Calculated properties

Task: estimate the ωB97M-V/SMD//B3LYP-D4 result for Int-1 of uncatalysed aqueous hydrolysis of Si–O in the SiO<sub>2</sub> model cluster SiF<sub>3</sub>–OSiH<sub>3</sub> (1 further explicit water, in pure water, associative path; at this point: adduct).
Answer: WBI of the Si–O bond to the leaving group 0.71, partial charge on the central Si from IAO population analysis 2.04 e and intrinsic atomic orbital (IAO) charge of the departing oxygen -1.03 e

Q: What does LAK on r²SCAN geometries give for an O atom (bonded to 1 Ga and 3 Zn; 3.73 Å from the defect) at interstitial H (charge -1; as a hydroxyl; nearest metals Zn at 2.6 Å, Zn at 2.7 Å, Zn at 2.9 Å, Ga at 3.0 Å and In at 3.2 Å) in a-InGaZnO (In:Ga:Zn = 1:3:6) (remark: such values missed their lab check; a learned potential made the glass; it may ionize in a larger cell; metals trap two of the electrons, and in HSE06 such forms are almost never as stable as charge +1)?
A: The NQCC C_Q for ¹⁷O is 2.91 MHz.

Task: estimate the r²SCAN ΔSCF on r²SCAN+rVV10 geometries result for a C atom (bonded to 3 H and O; one of 4 alike) of intact adsorbed Hf(OMe)4 on amorphous SiO<sub>2</sub> with 4.1 F atoms/nm² (surface coverage 0.69 nm⁻²) (remark: not checked against measurements; one small patch, and a learned potential made the glass; the surface is metastable, as it has a lower form; at best metastable, as a reacted form is lower).
Answer: binding-energy shift of the C 1s photoemission line relative to C attached to 3 H and one O in gaseous tetramethoxyhafnium 0.39 eV, initial-state part of the C 1s shift (relative to C bonded to 3 H and O in gaseous Hf(OMe)4) 1.01 eV and final-state (screening) part of the C 1s shift (relative to C bonded to 3 H and O in gaseous Hf(OMe)4) -0.62 eV

Q: What does r2SCAN meta-GGA give for an O atom (bonded to 1 In and 3 Ga; 2.95 Å from the defect) at an O vacancy holding two H (charge +2; as one H on metal and a hydroxyl; the missing O was bonded to 3 Ga; nearest metals Ga at 1.9 Å, Ga at 2.0 Å, Ga at 2.4 Å, In at 3.3 Å and Ga at 3.3 Å) in amorphous In-Ga oxide (In:Ga = 1:1) (remark: such values missed their lab check; a learned potential made the glass)?
A: The NQCC C_Q for ¹⁷O is -3.30 MHz and the electric field gradient asymmetry parameter is 0.60.

Q: What does r²SCAN+rVV10 give for the reaction Hf-O + H2S → Hf-SH + H-O of one molecule with one Hf-O bond in a-HfO<sub>2</sub> (at the top of the reaction barrier for one typical 2.01 Å bond, first shell of the attacked Hf: 5 O, of the leaving O: 3 Hf at 104° and 137° to the bond) (remark: a learned potential made the glass; other bonds change too; the attacked bond doesn't fully break)?
A: The atoms-in-molecules (AIM) charge on the Hf undergoing attack is 2.57 e, the Bader charge of the leaving oxygen is -1.28 e, the Bader charge on the S atom of the molecule is -0.27 e and the Bader charge of the transferred hydrogen is 0.30 e.

Q: What does ωB97M-V/SMD//B3LYP-D4 with no outer waters and a literature proton hydration energy give for the acid ionization [SnCl<sub>2</sub>(H<sub>2</sub>O)](aq) ⇌ H⁺(aq) + [SnCl<sub>2</sub>(OH)]⁻(aq) (remark: this method missed its lab check; the method's mean absolute error on like measurements is 4.1 log units)?
A: The acid dissociation constant (pKa) at 25 °C is 2.4 and the standard reaction Gibbs energy at 25 °C is 13.9 kJ/mol.

Q: What does DFT (PBEsol) give for a 3-atom Mg cluster on the bare MgO(100) surface (lowest-energy structure found, unreacted with the surface) (remark: the same calculation in r2SCAN+rVV10 missed its lab check)?
A: The E<sub>b</sub>/n relative to isolated adatoms (positive = attractive) is 0.16 eV, the single-atom removal energy, referenced to an isolated adatom on the surface is 0.40 eV, the formation energy per atom with respect to bulk metal is 1.08 eV and the binding energy per atom relative to free atoms (positive = bound) is 0.63 eV.

Q: What does r²SCAN+rVV10 give for reconstructed clean C54-TiSi<sub>2</sub>(001) after adsorption of 30.6 F per nm² (simulation cell with a 1.57 nm² cross-section parallel to the surface) (remark: a rebuilt layer, which a real surface needn't reach; from a provisional projection)?
A: The mean ICOHP of the intact back bonds to Si, Ti before the modification (surface Si bonded to 1 F of the added atoms) is -2.84 eV and the mean ICOHP of the intact back bonds to Si, Ti after the modification (surface Si bonded to 1 F of the added atoms) is -2.97 eV.

Task: estimate the PBEsol ΔSCF on HSE06 geometries result for a Zn atom (bonded to 3 O at 1.91 to 2.11 Å and 1 S at 2.27 Å; bonded to the added S; 1.7 Å into the amorphous InGaZnO4 from the interface) at an O vacancy with added S (charge 0; 2.6 Å into the amorphous InGaZnO4 from the interface) in a stack of amorphous InGaZnO<sub>4</sub> with an amorphous Al<sub>2</sub>O<sub>3</sub> overlayer (remark: atoms' shifts narrowly missed their lab check; one small model of the interface).
Answer: Zn 2p BE shift (reference: mean peak position inside the amorphous InGaZnO<sub>4</sub>, defect absent) 0.35 eV, initial-state component of the Zn 2p binding-energy shift, referenced to the average peak position inside the pristine a-InGaZnO<sub>4</sub> 0.52 eV and Zn 2p CLS, screening part (ref. mean line inside defect-free a-InGaZnO<sub>4</sub>) -0.17 eV

Task: estimate the HSE06 ΔSCF on r²SCAN+rVV10 geometries result for a Cl atom (in AlCl2; bonded to Al) of reacted AlCl3 (split into AlCl2 (on Ga and N) and Cl (on Ga)) on clean GaN(10-10) slab (surface coverage 1.01 nm⁻²) (remark: its lab check passed, but had no case like this; other products may be lower).
Answer: Cl 2p3/2 core ionization energy (relative to the vacuum level of the surface with no adsorbate, calibrated using one experimental peak) 204.38 eV

Task: estimate the HSE06 on r²SCAN geometries result for an O atom (bonded to 1 In and 3 Zn; 3.75 Å from the defect) at an O vacancy holding one H (charge +1; as H on metal; the missing O was bonded to 1 In and 3 Zn; nearest metals Zn at 2.0 Å, Zn at 2.2 Å, In at 2.6 Å, Zn at 2.7 Å and Zn at 3.2 Å) in a-InZnO (In:Zn = 1:5) (remark: such values missed their lab check; a learned potential made the glass).
Answer: NQCC C_Q for ¹⁷O -2.80 MHz

Q: What does harmonic transition-state theory on rev-vdW-DF2 give for the reaction Hf(N(CH3)2)3(NH2)(Cp)* → Hf(N(CH3)2)2(NH2)(Cp)* + N(CH3)2* on Hf/N-terminated HfN(100) (remark: this method missed its lab check on barriers)?
A: The base-10 logarithm of the forward reaction rate constant in s⁻¹ at 200 °C is 8.6, the base-10 logarithm of the forward reaction rate constant in s⁻¹ at 300 °C is 9.4, the base-10 logarithm of the forward reaction rate constant in s⁻¹ at 400 °C is 10.0 and the log10(k<sub>rev</sub>/s⁻¹) at 300 °C, per site at unit coverages is 2.6.

Q: What does CCSD(T)//ωB97X-D3(BJ) give for the Fe(CO)(NO)⁻ + CO⁺ ion-pair channel of gas-phase Fe(CO)<sub>2</sub>(NO) under electron impact (remark: not checked against measurements; some of this molecule's thresholds have a large triples correction)?
A: The thermochemical onset at 0 K is 14.05 eV.

Q: What does rev-vdW-DF2 give for the dissociation of adsorbed HCHO into adsorbed CH<sub>2</sub> and O on CH<sub>2</sub>CHCH<sub>2</sub>-precovered Ru(0001) (2.9 CH<sub>2</sub>CHCH<sub>2</sub> per nm²) (1.02 nm² of surface per periodic cell) (remark: this method missed its lab check on clean surfaces' barriers; any barrier to entering the layer is left out)?
A: The transition-state level on the energy profile, with the gas-phase reactant as zero is -0.56 eV.

Task: estimate the r²SCAN+rVV10 result for pentakis(dimethylamino)tantalum (PDMAT) adsorbed on the bare Ti(0001) surface (adsorbed without dissociation, 0.84/nm²) (remark: partly dissociated, with a bond stretched by over 18%; may include a change of the slab's magnetic state; the slab's magnetism is unchecked; the slab's magnetism is probably much exaggerated; at best metastable, as a reacted form is lower in r2SCAN+rVV10).
Answer: slab deformation energy 1.37 eV, deformation energy of the adsorbate 4.89 eV, interaction energy of the deformed adsorbate and surface -8.09 eV and nonlocal correlation contribution to the adsorption energy (dispersion) -1.31 eV

Task: estimate the r2SCAN meta-GGA result for Cl-doped α-Ga<sub>2</sub>O<sub>3</sub> (R-3c) with 2.08% of the O sites substituted (1.3×10²¹ cm⁻³) (periodic neutral impurities, r2SCAN lattice of the undoped host, spin-orbit coupling neglected) (remark: the same calculation in HSE06 missed its lab check).
Answer: electron optical mass parallel to c for the rigid-band host at equal carrier concentration 0.454 m_e and optical effective mass perpendicular to the c axis (undoped host, rigid bands, same electron concentration) 0.431 m_e

Task: estimate the optB88-vdW//rev-vdW-DF2 result for the reaction MoI4* + SiH3* → MoI3* + SiH3I* on Si-terminated Mo5Si3(110) (remark: the same calculation in rev-vdW-DF2 missed its lab check; only an estimate, as no saddle converged).
Answer: E<sub>a</sub> relative to separately adsorbed reactants 1.02 eV

Q: What does r²SCAN molecular dynamics give for the recoil ejection of GeO from the surface of O-modified Ge(100) (0.8 O atoms/nm² added to the clean p(2×2) buckled-dimer surface) (outward-normal kick to the whole GeO group incl. shared ligands, 2 Ge-Ge and 1 O-Ge bonds to the surface, Ge 0.07 Å below the highest atom, 1.28 nm² cell, 0 K, single trajectory at 5.461 eV recoil)?
A: The largest slab-atom displacement at the moment the ejected GeO comes clear is 0.92 angstrom.

Task: estimate the rev-vdW-DF2 result for F occupying an interstitial site under the Ni-terminated (100) surface of delta-Ni<sub>2</sub>Si (cell axes ordered b < a < c, 9.6 atoms/nm² of F (5 per cell), weakest-bound adatom at its most stable site no deeper than 2.15 Å, remaining adatoms on the surface) (remark: this method missed its lab check on pure metals; the layer reconstructs the surface, and other reconstructions may be lower; a whole plane shifted sideways, so it may depend on the slab's size; reference state: metastable, as a structure with another adatom moved lies lower).
Answer: E<sub>rel</sub> with respect to F_ads 2.46 eV

Q: What does G0W0@ωB97X-D3(BJ)//ωB97X-D3(BJ) give for gaseous In(dmp) (name: (3-dimethylaminopropyl)indium)?
A: The ionization energy of occupied level 1, counted from the highest, degenerate levels grouped is 6.6 eV.

Q: What does r²SCAN+rVV10//rev-vdW-DF2 give for AlH<sub>3</sub>(N(CH<sub>3</sub>)<sub>3</sub>) adsorbed on Mo(110) precovered with 14.3 Al per nm² (1.12 nm² of surface per periodic cell) (remark: the same calculation in rev-vdW-DF2 missed its lab check on clean surfaces; an adsorbed state may be short-lived; it may split as it lands)?
A: The E<sub>ads</sub> − E<sub>ads</sub>(clean surface), positive if weaker is 1.82 eV.

Q: What does harmonic transition-state theory on RPBE//rev-vdW-DF2 give for the reaction CH3CH2CH3* → CH3CH2CH2* + H* on Rh(100)?
A: The log10(k<sub>rev</sub>/s⁻¹) at 300 °C, per site at unit coverages is 8.7 and the base-10 logarithm of the reactive sticking coefficient at 300 °C is -10.7.

Task: estimate the r2SCAN meta-GGA result for an O atom (bonded to 3 Ga; 3.18 Å from the defect) at interstitial H (charge -1; as H on metal; nearest metals Ga at 1.5 Å, Ga at 2.5 Å, Ga at 3.0 Å, Ga at 3.1 Å and Ga at 3.3 Å) in a-InGaO (In:Ga = 1:2) (remark: such values missed their lab check; a learned potential made the glass; usually not the lowest form at this charge).
Answer: NQCC C_Q for ¹⁷O 5.61 MHz and electric field gradient asymmetry parameter 0.53

Q: What does r²SCAN with half a core hole give for an O atom (neighbours In at 2.05 Å (which has 5 O), In at 2.08 Å (5 O), Zn at 2.22 Å (5 O)) in amorphous In-Ga-Zn oxide (In:Ga:Zn = 1:3:2) (defect-free, quenched sample 7, 1 eV broadening, energy scale calibrated to ZnO's measured peak) (remark: not checked against measurements; a learned potential made the glass)?
A: The maximum cross-section σ<sub>max</sub> of the 1st of 2 O K-edge absorption peaks is 0.83 Mb and the peak absorption cross section at the oxygen K edge (2nd peak out of 2) is 0.92 Mb.